Calculated properties

With PET-OMat, on slabs that it relaxed and DFT didn't, we obtain for LaIr2In2 (P4/nmm) (face: (0 0 1)) an average surface energy of the equilibrium crystal shape from slabs relaxed only with a machine-learning potential of 0.76 J/m^2, an A_hkl/A_total of the dominant {hkl} form in the Wulff construction (MLIP-only slab relaxation) of 26 %, a Wulff shape flatness (slabs relaxed with an MLIP only) of 1, an elongation of the equilibrium crystal habit, based on surface slabs optimised with a machine-learned potential alone of 1.18, an ECS sphericity from surface slabs optimised with an ML potential alone of 0.97 and a Wulff-shape A_{001}/A_total (MLFF-only slab relaxation) of 2 %.